hydroxylated (0001) surface of α-quartz SiO2 with 9.7 geminal silanol groups nm⁻², etch step (*O)2Si(OH)2 + HF(g) + NH3(g) → (*O)SiF(OH)2 + *OH + NH3(g) (HF breaking the Si-O back bond, with NH3 as the proton's relay), periodic surface cell, 1.44 nm² in area by rev-vdW-DF2//r²SCAN+rVV10 (remark: r2SCAN+rVV10 missed its lab check on barriers; a lower path may exist) => intrinsic activation energy (relative to the adsorbed reactant) 1.56 eV